DFT results

Calculations on Cu substituting for Co at the coincidence interface of Si-terminated CoSi2(111) with N-terminated wurtzite AlN(000-1) (solute occupying an Co site 1.1 Å from the interface plane, one per 1.10 nm², surface cells matched 9:13, rotated by 13.9°, AlN strained 0.7% and 0.7%) with r2SCAN (remark: not checked against measurements; an idealized interface, with no sites tried inside the AlN) yield an E_seg vs. substitutional solute in bulk CoSi₂ (E_seg < 0: segregation favored) of -0.23 eV.
Calculations on P substituting for Co at the coincidence interface of Si-terminated CoSi2(111) with bcc Ta(110) (replacing cobalt 0.6 Å away from the interface, one solute atom every 1.22 nm², tantalum strained 0.5% and -1.5% to fit a 5:8 ratio of surface cells at 24.7° rotation) with r2SCAN (remark: not checked against measurements; an idealized interface, with no sites tried inside the Ta; the solute relaxes over 1 Å off that site) yield an E_seg vs. substitutional solute in bulk CoSi₂ (E_seg < 0: segregation favored) of 0.29 eV.
With r2SCAN, we obtain for Sn_Si at the CoSi₂(111)/β-Si₃N₄(0001) coincidence interface (Si-terminated CoSi₂) (solute occupying an Si site 0.7 Å from the interface plane, one per 0.49 nm², surface cells matched 4:1, rotated by 0°, Si₃N₄ strained -1.2% and -1.2%) (remark: not checked against measurements; an idealized interface, with no sites tried inside the Si3N4; depends on the coverage, as the cell is narrow) an E_seg vs. substitutional solute in bulk CoSi₂ (E_seg < 0: segregation favored) of -0.19 eV.
Calculations on Cu substituting for Si at the Σ3 (112)[1-10] symmetric tilt grain boundary in fluorite CoSi2 (substituting on the most open Si site, one solute atom per 1.04 nm²) with r2SCAN (remark: not checked against measurements) yield an E_seg vs. substitutional solute in bulk CoSi₂ (E_seg < 0: segregation favored) of -0.85 eV.
With r2SCAN, we obtain for W replacing Si at the coincidence-lattice interface between Si-terminated CoSi₂(111) and N-terminated TaN(0001) in the WC structure (most open Si site, solute density 1/0.86 nm⁻², coincidence cell 7:12, twist 10.9°, ε(TaN) = -2.2%, -2.2%) (remark: not checked against measurements; an idealized interface, with no sites tried inside the TaN; a lower structure may exist; the clean interface may be only metastable) an E_seg vs. substitutional solute in bulk CoSi₂ (E_seg < 0: segregation favored) of 0.28 eV.